We ran MACE-MPA-0 (machine-learned potential) on monoclinic C3GeSi4Sn4 [Cm, no. 8] (remark: doubtful: it relaxed to a cell whose proportions differ from the given one's by over 8%) and found that its formation energy is 0.38 eV per atom.

When monoclinic Hf3N6Nb2Ti [C2/m, no. 12] is calculated with PET-OMAD-S (machine-learned potential) (remark: without LO-TO splitting), the highest phonon wavenumber at q = 0 (without LO–TO splitting) is 608 cm-1.

When the orthorhombic NiSiTi (100) surface [Pnma, no. 62] (6.2 Å film) is calculated with PET-OMat-S (machine-learned potential), the surface formation energy is 2.46 J/m2.

We ran r²SCAN+rVV10 on a two-dimensional structure of monoclinic HfS4Zr [C2/m, no. 12] (1 layer) and found that its ionisation energy is 6.76 eV.